wurtzite aluminum nitride, Ca-on-Al substitution, charge 0, spin 1/2, about Cs symmetry, nucleus: Al with 4 N at 1.87 to 1.90 Å, 4.53 Å from the atom with the most spin, mean of 2 alike by HSE06 (remark: the isotropic part lacks core polarization) → smallest-magnitude principal value of the ²⁷Al hyperfine tensor 0.73 MHz, intermediate-magnitude principal value of the ²⁷Al hyperfine tensor 0.77 MHz, largest-magnitude principal value of the ²⁷Al hyperfine tensor 5.65 MHz
θ-aluminum oxide (space group C2/m, no. 12), Ga-vacancy pair (Ga_Al–Va_O), charge +1, spin 1/2, on the Al site with 4 O at a mean 1.77 Å and the O site with 3 Al at a mean 1.83 Å, about Cs symmetry, nucleus: Al with 5 O at 1.83 to 1.96 Å, 3.36 Å from the atom with the most spin, mean of 2 alike by HSE06 (remark: this charge is never the stable one; the isotropic part lacks core polarization) → smallest-magnitude principal value of the ²⁷Al hyperfine tensor 12.5 MHz, intermediate-magnitude principal value of the ²⁷Al hyperfine tensor 12.5 MHz, largest-magnitude principal value of the ²⁷Al hyperfine tensor 23.2 MHz